Computed values

Within r2SCAN, Hf2Zr2Ga3 (P6/mmm) is found to have a net magnetic moment of 0.00 μB per atom.
Within r2SCAN, Sr4Co2Fe2O11 (R-3m) is found to have a net magnetic moment of 0.00 μB per atom.
Within r2SCAN, Sr2PtHfO6 (I4/m) is found to have a net magnetic moment of 0.00 μB per atom.
CuMnSeI (P3m1) was studied in r2SCAN+rVV10, where its net magnetic moment equals 0.00 μB per atom.
Within r2SCAN, Th3Ni2PtAl3 (P-62m) is found to have a net magnetic moment of 0.00 μB per atom.
Sr2MnSbO6 (Fm-3m) was studied in r2SCAN, where its net magnetic moment equals 0.40 μB per atom.
BaCa2Lu2O6 (Cmcm) was studied in r2SCAN, where its net magnetic moment equals 0.00 μB per atom.
Cs13Fe2O5 (P321) was studied in PBEsol, where its net magnetic moment equals 0.00 μB per atom.